formula & symmetry & system & experiment & theory & result \\
\hline
BaPt2O4 & Pnma & temperature: 300 & - & Boltzmann equation in PET-MAD, on a structure that the potential relaxed and DFT didn't & mean lattice thermal conductivity at 300 K by the Boltzmann equation in a learned potential 10.23 W/(m K); lattice thermal conductivity in its best direction at 300 K by the Boltzmann equation in a learned potential 19.70 W/(m K); lattice thermal conductivity in its worst direction at 300 K by the Boltzmann equation in a learned potential 3.34 W/(m K); ratio of the best direction's lattice thermal conductivity to the worst's at 300 K by the Boltzmann equation in a learned potential 5.89; mean lattice thermal conductivity with one isotope of each element at 300 K by the Boltzmann equation in a learned potential 10.35 W/(m K); mean width of the phonons, as a share of their frequency, at 300 K by the Boltzmann equation in a learned potential 0.7 % \\
NaAg(IO3)2 & P21/c & temperature: 300 & - & Boltzmann equation in PET-MAD, on a structure that the potential relaxed and DFT didn't & mean lattice thermal conductivity at 300 K by the Boltzmann equation in a learned potential 0.91 W/(m K); lattice thermal conductivity in its best direction at 300 K by the Boltzmann equation in a learned potential 1.16 W/(m K); lattice thermal conductivity in its worst direction at 300 K by the Boltzmann equation in a learned potential 0.67 W/(m K); ratio of the best direction's lattice thermal conductivity to the worst's at 300 K by the Boltzmann equation in a learned potential 1.73; mean lattice thermal conductivity with one isotope of each element at 300 K by the Boltzmann equation in a learned potential 0.91 W/(m K); mean width of the phonons, as a share of their frequency, at 300 K by the Boltzmann equation in a learned potential 7.4 % \\
LiNbO3-type MgTiO3 & #161 & temperature: 300 & MgTiO3 (R-3): thermal conductivity 6.7 W/(m K) (ceramic, 298 K, 1.7% porosity) & Boltzmann equation in PET-MAD, on a structure that the potential relaxed and DFT didn't & mean lattice thermal conductivity at 300 K by the Boltzmann equation in a learned potential 13.15 W/(m K); lattice thermal conductivity in its best direction at 300 K by the Boltzmann equation in a learned potential 13.57 W/(m K); lattice thermal conductivity in its worst direction at 300 K by the Boltzmann equation in a learned potential 12.3 W/(m K); ratio of the best direction's lattice thermal conductivity to the worst's at 300 K by the Boltzmann equation in a learned potential 1.10; mean lattice thermal conductivity with one isotope of each element at 300 K by the Boltzmann equation in a learned potential 13.32 W/(m K); mean width of the phonons, as a share of their frequency, at 300 K by the Boltzmann equation in a learned potential 1.3 % \\
Ge3P2 & C2/m & temperature: 300 & - & Boltzmann equation in PET-MAD, on a structure that the potential relaxed and DFT didn't & mean lattice thermal conductivity at 300 K by the Boltzmann equation in a learned potential 15.28 W/(m K); lattice thermal conductivity in its best direction at 300 K by the Boltzmann equation in a learned potential 28.78 W/(m K); lattice thermal conductivity in its worst direction at 300 K by the Boltzmann equation in a learned potential 2.24 W/(m K); ratio of the best direction's lattice thermal conductivity to the worst's at 300 K by the Boltzmann equation in a learned potential 12.84; mean lattice thermal conductivity with one isotope of each element at 300 K by the Boltzmann equation in a learned potential 17.05 W/(m K); mean width of the phonons, as a share of their frequency, at 300 K by the Boltzmann equation in a learned potential 0.4 % \\
orthorhombic I2 Nb1 O1 & #31 & temperature: 300 & - & Boltzmann equation in PET-MAD, on a structure that the potential relaxed and DFT didn't & mean lattice thermal conductivity at 300 K by the Boltzmann equation in a learned potential 9.48 W/(m K); lattice thermal conductivity in its best direction at 300 K by the Boltzmann equation in a learned potential 16.35 W/(m K); lattice thermal conductivity in its worst direction at 300 K by the Boltzmann equation in a learned potential 0.63 W/(m K); ratio of the best direction's lattice thermal conductivity to the worst's at 300 K by the Boltzmann equation in a learned potential 25.99; mean lattice thermal conductivity with one isotope of each element at 300 K by the Boltzmann equation in a learned potential 9.49 W/(m K); mean width of the phonons, as a share of their frequency, at 300 K by the Boltzmann equation in a learned potential 1.4 % \\
monoclinic Ba2 Br4 Cl2 Sr1 & #6 & temperature: 300 & - & Boltzmann equation in PET-MAD, on a structure that the potential relaxed and DFT didn't & mean lattice thermal conductivity at 300 K by the Boltzmann equation in a learned potential 0.49 W/(m K); lattice thermal conductivity in its best direction at 300 K by the Boltzmann equation in a learned potential 0.51 W/(m K); lattice thermal conductivity in its worst direction at 300 K by the Boltzmann equation in a learned potential 0.46 W/(m K); ratio of the best direction's lattice thermal conductivity to the worst's at 300 K by the Boltzmann equation in a learned potential 1.11; mean lattice thermal conductivity with one isotope of each element at 300 K by the Boltzmann equation in a learned potential 0.49 W/(m K); mean width of the phonons, as a share of their frequency, at 300 K by the Boltzmann equation in a learned potential 6.9 % \\
trigonal Co2 Cu1 Na1 O4 & #164 & temperature: 300 & - & Boltzmann equation in PET-MAD (on a structure that the potential relaxed and DFT didn't) & mean lattice thermal conductivity at 300 K by the Boltzmann equation in a learned potential 47.70 W/(m K); lattice thermal conductivity in its best direction at 300 K by the Boltzmann equation in a learned potential 63.90 W/(m K); lattice thermal conductivity in its worst direction at 300 K by the Boltzmann equation in a learned potential 15.3 W/(m K); ratio of the best direction's lattice thermal conductivity to the worst's at 300 K by the Boltzmann equation in a learned potential 4.17; mean lattice thermal conductivity with one isotope of each element at 300 K by the Boltzmann equation in a learned potential 48.70 W/(m K); mean width of the phonons, as a share of their frequency, at 300 K by the Boltzmann equation in a learned potential 0.6 % \\
tetragonal Br2 Cs1 F2 In1 & #123 & temperature: 300 & - & Boltzmann equation in PET-MAD, on a structure that the potential relaxed and DFT didn't & mean lattice thermal conductivity at 300 K by the Boltzmann equation in a learned potential 1.99 W/(m K); lattice thermal conductivity in its best direction at 300 K by the Boltzmann equation in a learned potential 2.44 W/(m K); lattice thermal conductivity in its worst direction at 300 K by the Boltzmann equation in a learned potential 1.09 W/(m K); ratio of the best direction's lattice thermal conductivity to the worst's at 300 K by the Boltzmann equation in a learned potential 2.24; mean lattice thermal conductivity with one isotope of each element at 300 K by the Boltzmann equation in a learned potential 2.00 W/(m K); mean width of the phonons, as a share of their frequency, at 300 K by the Boltzmann equation in a learned potential 3.5 % \\
YSeF & P4/nmm & temperature: 300 & - & Boltzmann equation in PET-MAD, on a structure that the potential relaxed and DFT didn't & mean lattice thermal conductivity at 300 K by the Boltzmann equation in a learned potential 3.77 W/(m K); lattice thermal conductivity in its best direction at 300 K by the Boltzmann equation in a learned potential 4.36 W/(m K); lattice thermal conductivity in its worst direction at 300 K by the Boltzmann equation in a learned potential 2.60 W/(m K); ratio of the best direction's lattice thermal conductivity to the worst's at 300 K by the Boltzmann equation in a learned potential 1.68; mean lattice thermal conductivity with one isotope of each element at 300 K by the Boltzmann equation in a learned potential 3.81 W/(m K); mean width of the phonons, as a share of their frequency, at 300 K by the Boltzmann equation in a learned potential 3.3 % \\
orthorhombic Ca1 Nb2 O4 & #57 & temperature: 300 & - & Boltzmann equation in PET-MAD, on a structure that the potential relaxed and DFT didn't & mean lattice thermal conductivity at 300 K by the Boltzmann equation in a learned potential 14.83 W/(m K); lattice thermal conductivity in its best direction at 300 K by the Boltzmann equation in a learned potential 20.91 W/(m K); lattice thermal conductivity in its worst direction at 300 K by the Boltzmann equation in a learned potential 6.43 W/(m K); ratio of the best direction's lattice thermal conductivity to the worst's at 300 K by the Boltzmann equation in a learned potential 3.25; mean lattice thermal conductivity with one isotope of each element at 300 K by the Boltzmann equation in a learned potential 14.98 W/(m K); mean width of the phonons, as a share of their frequency, at 300 K by the Boltzmann equation in a learned potential 0.7 % \\
rhombohedral O7 Sr1 U2 & #166 & temperature: 300 & - & Boltzmann equation in PET-OMat, on a structure that the potential relaxed and DFT didn't & mean lattice thermal conductivity at 300 K by the Boltzmann equation in a learned potential 3.46 W/(m K); lattice thermal conductivity in its best direction at 300 K by the Boltzmann equation in a learned potential 3.54 W/(m K); lattice thermal conductivity in its worst direction at 300 K by the Boltzmann equation in a learned potential 3.42 W/(m K); ratio of the best direction's lattice thermal conductivity to the worst's at 300 K by the Boltzmann equation in a learned potential 1.03; mean lattice thermal conductivity with one isotope of each element at 300 K by the Boltzmann equation in a learned potential 3.46 W/(m K); mean width of the phonons, as a share of their frequency, at 300 K by the Boltzmann equation in a learned potential 4.7 % \\
defect chalcopyrite HgGa2S4 & - & temperature: 300 & - & Boltzmann equation in PET-MAD, on a structure that the potential relaxed and DFT didn't & mean lattice thermal conductivity at 300 K by the Boltzmann equation in a learned potential 2.29 W/(m K); lattice thermal conductivity in its best direction at 300 K by the Boltzmann equation in a learned potential 2.30 W/(m K); lattice thermal conductivity in its worst direction at 300 K by the Boltzmann equation in a learned potential 2.27 W/(m K); ratio of the best direction's lattice thermal conductivity to the worst's at 300 K by the Boltzmann equation in a learned potential 1.01; mean lattice thermal conductivity with one isotope of each element at 300 K by the Boltzmann equation in a learned potential 2.31 W/(m K); mean width of the phonons, as a share of their frequency, at 300 K by the Boltzmann equation in a learned potential 2.1 % \\
rhombohedral La1 O2 Rb1 & #166 & temperature: 300 & - & Boltzmann equation in PET-MAD (on a structure that the potential relaxed and DFT didn't) & mean lattice thermal conductivity at 300 K by the Boltzmann equation in a learned potential 3.40 W/(m K); lattice thermal conductivity in its best direction at 300 K by the Boltzmann equation in a learned potential 4.30 W/(m K); lattice thermal conductivity in its worst direction at 300 K by the Boltzmann equation in a learned potential 1.60 W/(m K); ratio of the best direction's lattice thermal conductivity to the worst's at 300 K by the Boltzmann equation in a learned potential 2.61; mean lattice thermal conductivity with one isotope of each element at 300 K by the Boltzmann equation in a learned potential 3.40 W/(m K); mean width of the phonons, as a share of their frequency, at 300 K by the Boltzmann equation in a learned potential 3.9 % \\
orthorhombic Ba1 Si1 Te3 & #62 & temperature: 300 & - & Boltzmann equation in PET-MAD, on a structure that the potential relaxed and DFT didn't & mean lattice thermal conductivity at 300 K by the Boltzmann equation in a learned potential 0.57 W/(m K); lattice thermal conductivity in its best direction at 300 K by the Boltzmann equation in a learned potential 0.85 W/(m K); lattice thermal conductivity in its worst direction at 300 K by the Boltzmann equation in a learned potential 0.40 W/(m K); ratio of the best direction's lattice thermal conductivity to the worst's at 300 K by the Boltzmann equation in a learned potential 2.14; mean lattice thermal conductivity with one isotope of each element at 300 K by the Boltzmann equation in a learned potential 0.59 W/(m K); mean width of the phonons, as a share of their frequency, at 300 K by the Boltzmann equation in a learned potential 5.9 % \\
SrCo2O4 & P21/m & temperature: 300 & - & Boltzmann equation in PET-MAD, on a structure that the potential relaxed and DFT didn't & mean lattice thermal conductivity at 300 K by the Boltzmann equation in a learned potential 21.11 W/(m K); lattice thermal conductivity in its best direction at 300 K by the Boltzmann equation in a learned potential 27.82 W/(m K); lattice thermal conductivity in its worst direction at 300 K by the Boltzmann equation in a learned potential 9.75 W/(m K); ratio of the best direction's lattice thermal conductivity to the worst's at 300 K by the Boltzmann equation in a learned potential 2.85; mean lattice thermal conductivity with one isotope of each element at 300 K by the Boltzmann equation in a learned potential 21.19 W/(m K); mean width of the phonons, as a share of their frequency, at 300 K by the Boltzmann equation in a learned potential 0.7 % \\
orthorhombic Bi1 Pb1 S4 Sc1 & #62 & temperature: 300 & - & Boltzmann equation in PET-OMAD, on a structure that the potential relaxed and DFT didn't & mean lattice thermal conductivity at 300 K by the Boltzmann equation in a learned potential 0.96 W/(m K); lattice thermal conductivity in its best direction at 300 K by the Boltzmann equation in a learned potential 1.57 W/(m K); lattice thermal conductivity in its worst direction at 300 K by the Boltzmann equation in a learned potential 0.65 W/(m K); ratio of the best direction's lattice thermal conductivity to the worst's at 300 K by the Boltzmann equation in a learned potential 2.40; mean lattice thermal conductivity with one isotope of each element at 300 K by the Boltzmann equation in a learned potential 0.96 W/(m K); mean width of the phonons, as a share of their frequency, at 300 K by the Boltzmann equation in a learned potential 4.7 % \\
hexagonal Na1 P1 Sn1 & #186 & temperature: 300 & - & Boltzmann equation in PET-MAD, on a structure that the potential relaxed and DFT didn't & mean lattice thermal conductivity at 300 K by the Boltzmann equation in a learned potential 5.24 W/(m K); lattice thermal conductivity in its best direction at 300 K by the Boltzmann equation in a learned potential 6.73 W/(m K); lattice thermal conductivity in its worst direction at 300 K by the Boltzmann equation in a learned potential 2.25 W/(m K); ratio of the best direction's lattice thermal conductivity to the worst's at 300 K by the Boltzmann equation in a learned potential 2.99; mean lattice thermal conductivity with one isotope of each element at 300 K by the Boltzmann equation in a learned potential 5.57 W/(m K); mean width of the phonons, as a share of their frequency, at 300 K by the Boltzmann equation in a learned potential 2.8 % \\
trigonal Bi1 Mg2 Na1 Te1 & #156 & temperature: 300 & - & Boltzmann equation in PET-MAD, on a structure that the potential relaxed and DFT didn't & mean lattice thermal conductivity at 300 K by the Boltzmann equation in a learned potential 1.70 W/(m K); lattice thermal conductivity in its best direction at 300 K by the Boltzmann equation in a learned potential 2.12 W/(m K); lattice thermal conductivity in its worst direction at 300 K by the Boltzmann equation in a learned potential 0.86 W/(m K); ratio of the best direction's lattice thermal conductivity to the worst's at 300 K by the Boltzmann equation in a learned potential 2.46; mean lattice thermal conductivity with one isotope of each element at 300 K by the Boltzmann equation in a learned potential 1.72 W/(m K); mean width of the phonons, as a share of their frequency, at 300 K by the Boltzmann equation in a learned potential 5.5 % \\
orthorhombic ordered Hf0.5Ti0.5Cl2 & #59 & temperature: 300 & - & Boltzmann equation in PET-MAD, on a structure that the potential relaxed and DFT didn't & mean lattice thermal conductivity at 300 K by the Boltzmann equation in a learned potential 15.81 W/(m K); mean lattice thermal conductivity with one isotope of each element at 300 K by the Boltzmann equation in a learned potential 16.39 W/(m K); mean width of the phonons, as a share of their frequency, at 300 K by the Boltzmann equation in a learned potential 0.9 %; share of the lattice thermal conductivity that is tunnelling between modes at 300 K by the Boltzmann equation in a learned potential 0.0 %; share of the heat-carrying phonons' scattering that is by four-phonon collisions at 300 K by the Boltzmann equation in a learned potential 5 %; free path beyond which half of the heat is carried at 300 K by the Boltzmann equation in a learned potential 97.9 nm \\
trigonal Bi3 Li1 Ni3 Ti2 & #156 & temperature: 300 & - & Boltzmann equation in PET-OMat (on a structure that the potential relaxed and DFT didn't) & mean lattice thermal conductivity at 300 K by the Boltzmann equation in a learned potential 7.50 W/(m K); lattice thermal conductivity in its best direction at 300 K by the Boltzmann equation in a learned potential 8.00 W/(m K); lattice thermal conductivity in its worst direction at 300 K by the Boltzmann equation in a learned potential 6.40 W/(m K); ratio of the best direction's lattice thermal conductivity to the worst's at 300 K by the Boltzmann equation in a learned potential 1.25; mean lattice thermal conductivity with one isotope of each element at 300 K by the Boltzmann equation in a learned potential 7.50 W/(m K); mean width of the phonons, as a share of their frequency, at 300 K by the Boltzmann equation in a learned potential 1.5 % \\
orthorhombic O3 Pt1 Sr1 & #63 & temperature: 300 & - & Boltzmann equation in PET-MAD, on a structure that the potential relaxed and DFT didn't & mean lattice thermal conductivity at 300 K by the Boltzmann equation in a learned potential 28.15 W/(m K); lattice thermal conductivity in its best direction at 300 K by the Boltzmann equation in a learned potential 45.78 W/(m K); lattice thermal conductivity in its worst direction at 300 K by the Boltzmann equation in a learned potential 13.94 W/(m K); ratio of the best direction's lattice thermal conductivity to the worst's at 300 K by the Boltzmann equation in a learned potential 3.28; mean lattice thermal conductivity with one isotope of each element at 300 K by the Boltzmann equation in a learned potential 28.52 W/(m K); mean width of the phonons, as a share of their frequency, at 300 K by the Boltzmann equation in a learned potential 0.8 % \\
hexagonal La2O2S & - & temperature: 300 & thermal conductivity 0.05 W/(cm K) (hexagonal, single crystal) & Boltzmann equation in PET-MAD, on a structure that the potential relaxed and DFT didn't & mean lattice thermal conductivity at 300 K by the Boltzmann equation in a learned potential 9.27 W/(m K); lattice thermal conductivity in its best direction at 300 K by the Boltzmann equation in a learned potential 9.87 W/(m K); lattice thermal conductivity in its worst direction at 300 K by the Boltzmann equation in a learned potential 8.08 W/(m K); ratio of the best direction's lattice thermal conductivity to the worst's at 300 K by the Boltzmann equation in a learned potential 1.22; mean lattice thermal conductivity with one isotope of each element at 300 K by the Boltzmann equation in a learned potential 9.30 W/(m K); mean width of the phonons, as a share of their frequency, at 300 K by the Boltzmann equation in a learned potential 1.8 % \\
tetragonal Ba3 N2 O3 W1 & #108 & temperature: 300 & - & Boltzmann equation in PET-MAD, on a structure that the potential relaxed and DFT didn't & mean lattice thermal conductivity at 300 K by the Boltzmann equation in a learned potential 1.06 W/(m K); lattice thermal conductivity in its best direction at 300 K by the Boltzmann equation in a learned potential 1.06 W/(m K); lattice thermal conductivity in its worst direction at 300 K by the Boltzmann equation in a learned potential 1.06 W/(m K); ratio of the best direction's lattice thermal conductivity to the worst's at 300 K by the Boltzmann equation in a learned potential 1.00; mean lattice thermal conductivity with one isotope of each element at 300 K by the Boltzmann equation in a learned potential 1.06 W/(m K); mean width of the phonons, as a share of their frequency, at 300 K by the Boltzmann equation in a learned potential 6.6 % \\
tetragonal As3 Ca2 K3 & #108 & temperature: 300 & - & Boltzmann equation in PET-MAD, on a structure that the potential relaxed and DFT didn't & mean lattice thermal conductivity at 300 K by the Boltzmann equation in a learned potential 0.76 W/(m K); lattice thermal conductivity in its best direction at 300 K by the Boltzmann equation in a learned potential 0.86 W/(m K); lattice thermal conductivity in its worst direction at 300 K by the Boltzmann equation in a learned potential 0.55 W/(m K); ratio of the best direction's lattice thermal conductivity to the worst's at 300 K by the Boltzmann equation in a learned potential 1.55; mean lattice thermal conductivity with one isotope of each element at 300 K by the Boltzmann equation in a learned potential 0.76 W/(m K); mean width of the phonons, as a share of their frequency, at 300 K by the Boltzmann equation in a learned potential 4.9 % \\